With transition-state theory on optB88-vdW//r2SCAN+rVV10, we obtain for the reaction C8H17S* → C8H17* + S* at a full inhibitor layer of 1-octanethiol (bound by OctSH → C8H17S* + ½ H2; 6.1 per nm²) on clean W(110) surface (supercell area of 1.48 nm²) (remark: r2SCAN+rVV10 missed its lab check on layers' densities and losses; with estimated vibrations) an Arrhenius activation energy for the forward reaction (250 °C) of 0.59 eV, a common logarithm of the forward-reaction rate coefficient in s⁻¹ at 250 °C of 7.4 and a log10 of the gross forward rate per site in s⁻¹ at 250 °C, not corrected for the reverse reaction of 7.4.